Calculated properties

compound  space group  method  remark  result
Al$_4$Mo$_2$Yb  I4/mmm  r2SCAN  -  volume-normalised absorption cross-section of a small spherical particle in water over 400–700 nm 15 μm²/μm³; volume-normalised absorption cross-section of a small spherical particle in water over 700–1350 nm 6.0 μm²/μm³
Cu$_3$Ni$_2$O$_6$Rh  C2/m  HSE06  -  theoretical band gap 0.00 eV
LaAgAsF  P4/nmm  r2SCAN  -  volume 19.2 Å3/atom
GeIrLa$_4$  C2/c  r2SCAN  -  volume 30.0 Å3/atom
YMgRhIn3  Pmma  r2SCAN  -  Y 4d PDOS at E$_F$ (states/eV/Y atom) 0.55; Rh 4d PDOS at E$_F$ (states/eV/Rh atom) 0.28; In 5s PDOS at E$_F$ (states/eV/In atom) 0.024; In 5p PDOS at E$_F$ (states/eV/In atom) 0.30
Co$_4$Fe$_3$Zn  P4/mmm  r2SCAN  -  lightness in the CIE L*a*b* color space 80; CIELAB a* 2; yellowness (b*) 2; C* value in CIELAB color space 3
ordered Ba$_{0.8}$Ca$_{0.2}$Zn  P4/mmm  r2SCAN  metallic, and in good metals electrons carry most of the heat  Pugh's ductility index (B/G) 1.56; P-wave velocity V$_P$ 3.08 km s⁻¹; transverse acoustic velocity 1.81 km s⁻¹; mean sound velocity v$_m$ 2.01 km s⁻¹; characteristic Debye temperature Θ 189 K; amorphous limit of the lattice thermal conductivity 0.37 W/(m K)
GaLa$_3$MnS$_7$  P6$_3$  r2SCAN  -  maximum sphere-projected spin moment 4.24 μ_B; average spin splitting in the highest 1 eV of occupied states 0.015 eV; avg. spin splitting (CBM to CBM + 1 eV) 0.007 eV; stabilization energy of the best altermagnetic state over the best competing magnetic state 0.1 meV per magnetic atom
In$_3$IrRh$_2$Y$_3$  P$\bar{6}$2m  r2SCAN  -  shortest Ir–In distance 2.76 Å; shortest Rh–In distance 2.81 Å; shortest Y–Rh distance 3.01 Å
Ca$_6$LaZn$_2$  C2/m  r2SCAN  -  shear modulus of elasticity 12.7 GPa; Young's modulus of elasticity 32.1 GPa; lateral contraction ratio ν 0.27; volumetric mass density 2.73 g/cm^3; bulk modulus −V(∂P/∂V) 23.0 GPa; A$_U$ 0.80
Au$_2$Pd$_3$Y  Cmmm  r2SCAN  -  intensity reflection coefficient at 450 nm 49 %; intensity reflection coefficient at 550 nm 48 %; intensity reflection coefficient at 633 nm 48 %; intensity reflection coefficient at 650 nm 48 %
Ag$_2$F$_8$GeHg  P2/m  r2SCAN  -  avg. Bader charge (Ag) 0.84 e; avg. Bader charge (Hg) 1.29 e; avg. Bader charge (Ge) 2.79 e; avg. Bader charge (F) -0.72 e